Calculated properties

HSE06 gives F on O's site in amorphous In-Ga-Zn oxide (In:Ga:Zn = 5:1:3) (at an O site originally bonded to Ga at 1.85 Å, Zn at 1.94 Å, Zn at 1.95 Å) (remark: a learned potential made the glass; not checked against measurements; one site in one model; a lower form exists) a Fermi level, counted upwards from the conduction band minimum, at which the ion takes two electrons and parts into a neutral O vacancy and a distant ion (charge +1) of 1.09 eV.
HSE06 ΔSCF on r2SCAN+rVV10 geometries predicts that a Ti atom (in Cl3Ti; bonded to 3 Cl, and to O of the surface) of the adsorbed product of the step O-H* + TiCl4 → O-TiCl3* + HCl on (2×1)-reconstructed Ge(100) surface with one Ge–OH and one Ge–H per dimer, all Ge–OH on the same side of the row (adsorbed at a surface density of 0.78 × 10¹⁴ per cm²) (remark: its lab check passed, but had no case like this; its calibration, in a metal, may not carry over; the product may have lower forms; less sure, as electrons probably drifted into a level that the hole pulls down; less sure for a transition metal in a compound) has a Ti 2p3/2 binding energy (referenced to the vacuum level of the adsorbate-free surface, calibrated to one measured line) of 461.90 eV.
optB86b-vdW on r2SCAN geometries gives Pd replacing vanadium in vanadium nitride in P$\bar{6}$m2 (chemical potentials bounded by the elemental phases or spontaneous vacancy formation, competing compounds not considered) (remark: not checked against measurements) a Pd impurity formation energy in the V-rich limit, referenced to bulk Pd of 5.41 eV and a Pd impurity formation energy in the N-rich limit, referenced to bulk Pd of 2.67 eV.
r2SCAN gives S diffusion along the coincidence interface of Rh(111) with Si-terminated 3C-SiC(111) (matched at 4:3 surface cells, rotated by 30°, SiC strained by 0.7% and 0.7%) (remark: this method missed its lab check; an idealized interface) an E(substitutional S) − E(most stable S state there) of 0.00 eV, an E(S_Rh + V_Rh pair) − E(most stable S state there) of 0.85 eV and an energy penalty for S as an interstitial or interstitialcy relative to its most stable state there of 0.65 eV.
RPBE//r2SCAN+rVV10 predicts that the etch step *GaF + HF(g) → *GaF-F + H (on 1 O), where F is shared with In (HF splitting its H-F bond; once the site has reacted with 1 HF) on bare amorphous InGaZnO4 (at a site with one Ga that starts bonded to O at 1.87, O at 1.89, O at 1.90, O at 1.94 and F at 2.20 Å, 1.16 nm² cell) (remark: not checked against measurements; a barrierless path may exist; a higher saddle may lie on the way; one patch of a glass that a learned potential made; the reference surface relaxed to a lower form; the saddle covers only a later part of the step) has an energy barrier measured from the path's initial state of 0.23 eV, a barrier height relative to the separated reactants of -0.55 eV and an overall energy barrier (largest rise from any state to a later one) of 0.32 eV.
rev-vdW-DF2//r2SCAN+rVV10 gives the reaction PbBr* + F* → Pb vacancy + PbFBr(g) at a top Pb atom (originally bonded to 7 F) on (111) surface of β-PbF$_{2}$ (cell area 1.35 nm²) (remark: not checked against measurements; may include a rearrangement of the surface; the vacancy's form may be peculiar to r2SCAN+rVV10) a desorption energy (E$_{des}$) of the etch product of 2.85 eV.
r2SCAN ΔSCF predicts that an O atom (neighbours Ga at 1.88 Å (which has 4 O), Zn at 1.94 Å (4 O), Zn at 2.05 Å (4 O), Zn at 2.27 Å (4 O); 2.79 Å from the defect) at an O vacancy (charge +2; the missing O was bonded to 4 Zn; nearest metals Zn at 2.1 Å, Zn at 2.6 Å, Zn at 2.7 Å, Zn at 2.8 Å and Zn at 3.4 Å) in amorphous gallium-zinc oxide (1:5 Ga:Zn) (remark: not checked against measurements; a learned potential made the glass; without the cell's charged background, about 0.2 eV higher per unit of positive charge) has an O 1s XPS binding energy shift vs. the mean over O atoms in the defect-free film of 0.19 eV.
HSE06 on r2SCAN+rVV10 geometries predicts that 2H-stacked MoS$_{2}$ (P63/mmc) in which phosphorus substitutes for 1.56% of the sulfur atoms (impurity density 5.8×10²⁰ cm⁻³) (bulk layered material, ordered neutral dopants, lattice constants fixed at pristine r2SCAN+rVV10 values, SOC neglected) (remark: not checked against measurements) has an impurity scattering potential for holes (rms matrix element times cell volume) at q = 0.57 Å⁻¹ and 0.48 eV from the valence band edge of 140 eV Å³.
DD-RSH-CAM predicts that Cr replacing Ce in ceria (cerium dioxide) (remark: this charge state isn't settled) has a d$_{NN}$(Cr–O) at q = +2 of 1.63 Å, a magnitude of the Cr displacement from its lattice site for defect charge +2 of 0.00 Å, a d$_{NN}$(Cr–O) at q = 0 of 1.75 Å, a magnitude of the Cr displacement from its lattice site for defect charge 0 of 0.78 Å, a d$_{NN}$(Cr–O) at q = -2 of 2.01 Å and a magnitude of the Cr displacement from its lattice site for defect charge -2 of 0.85 Å.
rev-vdW-DF2 predicts that an ordered monolayer of the carboxylic acid C11H5F17O2 (R-COOH → RCOO* + ½ H2, R = 1H,1H,2H,2H-perfluorodecyl) on bare (100)-oriented ZrN surface (remark: not checked against measurements; a small difference, which magnifies errors) has a reaction energy ΔE$_{r}$ per molecule inserted into the monolayer (from 2.73 to 3.18 molecules/nm², negative if downhill) of -3.1 eV and a reaction energy ΔE$_{r}$ per molecule inserted into the monolayer (from 3.18 to 3.82 molecules/nm², negative if downhill) of -3.6 eV.
PBEsol on HSE06 geometries gives a pair made of a substitutional Ga dopant and an interstitial Mn atom in silicon (charge 0, spin 2, about Cs symmetry, nucleus: Si with 3 Si at 2.35 to 2.39 Å, 1 Ga at 2.47 Å and 1 Mn at 2.70 Å, 2.7 Å from the atom with the most spin, mean of 2 alike) a net unpaired spin inside the atomic Voronoi polyhedron of 0.063 electrons.
HSE06//r2SCAN+rVV10 gives the reaction O(surface) + 2 HF(g) → 2 F(surface) + H2O(g) on initially bare rutile GeO2(110), after replacing 2.8 O per nm² by 2 F each (1.07 nm² cell) (remark: not checked against measurements; sensitive to the slab's thickness) an average reaction energy from zero to this coverage of -1.30 eV and an interval-averaged reaction energy (coverage from 1.9/nm² to the current coverage) of -1.12 eV.
HSE06 gives Mg on Ga's site next to a vacancy of Ga in zinc-blende GaP in F-43m (in its lowest form at each charge) (remark: the pair may not be bound; an unsure charge correction; not checked against measurements) a pressure coefficient of ε(-3/-4) − E$_{V}$ of 17 meV/GPa and a pressure coefficient of the (-3/-4) transition level relative to the conduction band, as depth below the CBM of -37 meV/GPa.
ωB97M-V/C-PCM//B3LYP-D4 gives the aqueous cleavage of the Zn-S bond of Zn(OH)(H2O)2-SH (a cluster model of ZnS) by HCl (3 further explicit waters, etchant at 1 mol/L, its parts already together, a path on which the metal first binds the new group) (remark: this method missed its lab check; the metal has fewer neighbors than in many solids, so may react far more easily than its film; the metal may hold too few waters; ωB97M-V's barriers on metals are below measured ones) a maximum Gibbs energy rise from the reactants or any minimum to a later transition state at 25 °C of 59.0 kJ mol⁻¹ and a log10(k$_{Eyring}$/s⁻¹) per bond at 25 °C with 1 mol/L pre-associated etchant of 2.5.
RPBE on r2SCAN+rVV10 geometries predicts that (001)-oriented polar orthorhombic Hf$_{0.5}$Zr$_{0.5}$O$_{2}$ (space group Pca2_1) between short-circuited nitrogen-terminated TiN(111) electrodes (8 cation planes thick, ordered alloy, rock-salt TiN strained to fit the film, abrupt single-domain model, polarization counted from cubic fluorite, with 1 O added for each outermost cation at its top interface, polarized toward the top interface) (remark: not checked against measurements; an electrode reconstructed; an electrode reconstructed in the reference capacitor; includes any change in the interface's reconstruction) has an energy of the oxidized interface relative to the stoichiometric one (uncorrected, referenced to O$_{2}$ at 0 K) of -2.82 eV per O added.
r2SCAN+rVV10 + harmonic transition-state theory on rescaled rev-vdW-DF2 geometries and vibrations predicts that outward diffusion of O at the Co/Si-terminated CoSi2(110) surface (the most weakly bound atom of an adsorbed layer of 4.9 O atoms/nm² (4 per cell), with the others left on the surface, from its most stable site up to 2.15 Å deep to that on the surface) (remark: not checked against measurements; a whole plane shifted sideways, so it may depend on the slab's size) has a decimal logarithm of the rate constant k in reciprocal seconds at 200 °C of 4.9, a decimal logarithm of the rate constant k in reciprocal seconds at 300 °C of 6.4 and a decimal logarithm of the rate constant k in reciprocal seconds at 400 °C of 7.4.
r2SCAN gives a pair made of Mg replacing B and Mg replacing B in hexagonal boron nitride (at the measured lattice, charge -2, atom: Mg with 3 N at 1.88 to 2.00 Å, part of the defect) a ground-state q$_{Bader}$(Mg) of 1.62 e.
r2SCAN gives a Zn atom (bonded to 4 O; 3.02 Å from the defect) at interstitial H (charge -1; as a hydroxyl; nearest metals Ga at 2.3 Å, In at 2.8 Å, In at 2.8 Å, In at 2.9 Å and Ga at 2.9 Å) in amorphous In-Ga-Zn oxide (In:Ga:Zn = 2:3:1) (remark: not checked against measurements; a learned potential made the glass; metals trap two of the electrons, and in HSE06 such forms are almost never as stable as charge +1; includes a lasting rearrangement of the glass; without the cell's charged background, about 0.2 eV higher per unit of positive charge; with the core hole its sign may differ) an initial-state ΔBE(Zn 1s) vs. the Zn mean in the defect-free film of -0.23 eV and a defect-induced initial-state shift in the Zn 1s binding energy of the same atom of 0.16 eV.
rev-vdW-DF2 + harmonic transition-state theory gives outward diffusion of O at the stepped Ru(10-15) surface (the most weakly bound atom of an adsorbed layer of 14.8 O atoms/nm² (15 per cell), with the others left on the surface, from its most stable site 2.15 to 4.3 Å deep to that up to 2.15 Å deep) (remark: not checked against measurements) a decimal logarithm of the rate constant k in reciprocal seconds at 200 °C of -2.3, a decimal logarithm of the rate constant k in reciprocal seconds at 300 °C of 0.4 and a decimal logarithm of the rate constant k in reciprocal seconds at 400 °C of 2.3.
dielectric-dependent range-separated hybrid r2SCAN gives O adatom on free-standing monolayer MoSi$_{2}$N$_{4}$ (remark: a charge is only barely stable; such values missed their lab check) a (+/0) charge transition level above the VBM of 0.12 eV, a (+/0) charge transition level below the CBM of 2.73 eV and a CTL (+1/0) w.r.t. vacuum of -5.91 eV.
HISS gives an interstitial H atom in cuprite copper(I) oxide (spin magnetic moments of 1 and 0 μB in charge states 0 and -1, respectively, metastable in charge state -1) (remark: such barriers missed their lab check, and real ones can be far lower) a classical e⁻ capture barrier (CCD curve crossing, q$_{initial}$ = 0) of 0.72 eV and an E$_{b}$ (Marcus), electron capture, q = 0 of 0.51 eV.
ωB97M-V//ωB97X-D3(BJ) predicts that the gas-phase conversion of TiCl$_{3}$F to TiCl$_{2}$F$_{2}$ via protonolysis by HF with release of HCl (remark: this method missed its lab check on transition metals' reaction enthalpies) has an enthalpy change of the reaction at 298 K of -29.9 kJ mol⁻¹, a ΔG of reaction at 100 °C and 1 bar of -32.1 kJ mol⁻¹, a ΔG of reaction at 200 °C and 1 bar of -32.8 kJ mol⁻¹, a ΔG of reaction at 300 °C and 1 bar of -33.4 kJ mol⁻¹ and a ΔG of reaction at 400 °C and 1 bar of -34.1 kJ mol⁻¹.
rev-vdW-DF2 predicts that a bilayer of α-In2Se3-type Al2Se3 (fourfold side up) on α-In2Se3-type Al2Se3 (fourfold side down) in AbBcA CaBbC stacking (stacking sequence read from the bottom up, capital letters denote anions) (remark: not checked against measurements) has a calculated electronic band gap of 1.5 eV.
r2SCAN+rVV10//rev-vdW-DF2 predicts that the reaction AlH2(hfac)* → AlH2* + hfac* on Al/Cu-terminated η2-CuAl(001) (axes b < c < a) (hfac: hexafluoroacetylacetonate) (remark: the same calculation in rev-vdW-DF2 missed its lab check; only an estimate, as no saddle converged) has an activation energy (E$_{a}$) relative to the adsorbed reactant state of 1.38 eV and a transition-state energy referenced to the vapour-phase reactant of -2.30 eV.
r2SCAN+rVV10 predicts that GaEt3 adsorbed on bare hexagonal La2O3(0001) (not dissociated, surface concentration 0.83E14 cm-2) has a slab deformation energy of 0.19 eV, an adsorbate distortion energy of 0.51 eV, an interaction energy (E$_{int}$) of the distorted fragments, adsorbate and surface of -2.51 eV and a change in nonlocal dispersion energy on adsorption of -0.63 eV.
r2SCAN gives a Ga atom (bonded to 4 O; 3.76 Å from the defect) at interstitial H (charge -1; as a hydroxyl; nearest metals Zn at 2.4 Å, Zn at 2.4 Å, Zn at 2.6 Å, Zn at 2.7 Å and Zn at 3.2 Å) in amorphous gallium-zinc oxide (1:1 Ga:Zn) (remark: not checked against measurements; a learned potential made the glass; metals trap two of the electrons; includes a lasting rearrangement of the glass; without the cell's charged background, about 0.2 eV higher per unit of positive charge; with the core hole its sign may differ) an initial-state ΔBE(Ga 1s) vs. the Ga mean in the defect-free film of 0.03 eV and a defect-induced initial-state shift in the Ga 1s binding energy of the same atom of 0.28 eV.
ωB97X-D3(BJ) predicts that the gas-phase ligand exchange SiH2I2 + SiCl(CH3)3 → SiH2ClI + SiI(CH3)3 has a Δ$_{r}$S(298 K, 1 bar) of 6.0 J/(mol K) and a vibrational zero-point term in Δ$_{r}$H of 0.9 kJ mol⁻¹.
HSE06 predicts that S on O's site in HfZrO4 in Pc (polar orthorhombic phase, Hf and Zr in alternate (001) planes, charge +1, spin 1/2, on the O site with 2 Hf and 1 Zr at a mean 2.11 Å, about C1 symmetry, nucleus: S with 2 Hf at 2.37 to 2.47 Å, 1 Zr at 2.50 Å and 2 O at 2.60 to 2.65 Å, part of the defect and with the most spin) (remark: this charge is never the stable one) has a ³³S quadrupolar coupling constant C$_{Q}$ of -37.4 MHz, an EFG asymmetry (V$_{xx}$ − V$_{yy}$)/V$_{zz}$ of 0.11, a net unpaired spin inside the atomic Voronoi polyhedron of 0.654 electrons, a PAW-sphere s spin population of the atom of 0.015 electrons and a spin-up minus spin-down p occupation in the atom's PAW sphere of 0.434 electrons.
LAK on r2SCAN geometries gives an O atom (bonded to 4 Ga; 2.66 Å from the defect) at interstitial H (charge -1; as H on metal; nearest metals Ga at 1.7 Å, Ga at 1.9 Å, Ga at 2.7 Å, Ga at 3.3 Å and Ga at 3.4 Å) in amorphous gallium-zinc oxide (5:1 Ga:Zn) (remark: such values missed their lab check; a learned potential made the glass; usually not the lowest form at this charge) an oxygen-17 quadrupolar coupling C_Q of -2.65 MHz.
HSE06 predicts that a pair made of S replacing O and Ti replacing Hf in monoclinic hafnia (charge +1, spin 1/2, on the O site with 3 Hf at a mean 2.08 Å, about C1 symmetry, nucleus: O with 2 Hf at 2.06 to 2.09 Å, 1 Ti at 2.19 Å and 1 S at 2.27 Å, 2.27 Å from the atom with the most spin) (remark: this charge is never the stable one) has a ¹⁷O isotropic hyperfine coupling constant of -63.0 MHz, a ¹⁷O anisotropic HFCC A$_{aniso}$ (A∥ = A$_{iso}$ + 2A_aniso) of -51.9 MHz, an e²qQ/h for ¹⁷O of -3.99 MHz, an EFG asymmetry (V$_{xx}$ − V$_{yy}$)/V$_{zz}$ of 0.18, a net unpaired spin inside the atomic Voronoi polyhedron of 0.311 electrons and a PAW-sphere s spin population of the atom of 0.009 electrons.
HSE06 gives Ar$_{i}$ diffusion in rhombohedral LAO (path: the lowest for long-range travel, charge 0) (remark: not checked against measurements) a migration barrier of 1.00 eV.
DLPNO-CCSD(T)/CBS//B3LYP-D4 plus ωB97M-V/SMD solvation predicts that the reaction of Si(NH$_{2}$)F$_{2}$-NHSiH$_{3}$ (Si3N4 cluster model) with two HF in water to break the Si–N bond (reactants plus 3 explicit H2O, preformed etchant complex conc. 1 M, associative mechanism, alt. to lowest path found) (remark: this method missed its lab check; rough, as a constrained structure stands in for a saddle; ωB97M-V's Si-N barriers are far below those from measured etch rates) has a maximum Gibbs energy rise from the reactants or any minimum to a later transition state at 25 °C of 68.2 kJ mol⁻¹.